DFT results

CrPd5Te (P4/mmm) by r2SCAN → computed E_gap 0.00 eV
C3H6N10O2 (Pc) by HSE06 → computed E_gap 3.34 eV
LaHoH2I4 (P-6m2) by HSE06 (remark: 4f levels left out) → computed E_gap 3.53 eV
Cr3TiTe8 (R-3m) by HSE06 → computed E_gap 0.00 eV
C21H16N2 (P-1) by HSE06 → computed E_gap 4.15 eV
NiNTe (P21/c) by HSE06 → computed E_gap 0.00 eV
ThNi2Sn2 (P4/nmm) by HSE06 → computed E_gap 0.00 eV
SrAcCrO4 (I4mm) by r²SCAN+U → computed E_gap 2.73 eV
YMgAlS4 (Imma) by r2SCAN → computed E_gap 1.64 eV
AgAu5 (Amm2) by r2SCAN → computed E_gap 0.00 eV
C28H28Cl6Fe2N4O2S2 (P-1) by HSE06 → computed E_gap 3.78 eV
Sc2Ni3 (Cmce) by r2SCAN → computed E_gap 0.00 eV
Mg2Ni2AuZn5 (P4/mbm) by r2SCAN → computed E_gap 0.00 eV
BaMgZnV2O8 (Iba2) by r2SCAN → computed E_gap 3.55 eV
ScTe4 (P4/mcc) by r²SCAN+rVV10 → computed E_gap 0.00 eV
La3As5O12 (I-43m) by HSE06 → computed E_gap 4.10 eV
RbTl2CuCl5 (I4/mcm) by r²SCAN+rVV10 → computed E_gap 0.00 eV
TiPdSi (Pnma) by HSE06 → computed E_gap 0.00 eV
K2RuO3(OH)2 (P212121) by HSE06 → computed E_gap 3.04 eV
RbPuO3 (Pm-3m) by HSE06 → computed E_gap 2.57 eV
Cs2CaYbP2 (P-4m2) by HSE06 → computed E_gap 1.44 eV
VNiRhGa (F-43m) by r2SCAN → computed E_gap 0.00 eV
Ag5Al6 (Cm) by r2SCAN → computed E_gap 0.00 eV
Rb3As2 (C2/c) by r²SCAN+rVV10 → computed E_gap 0.00 eV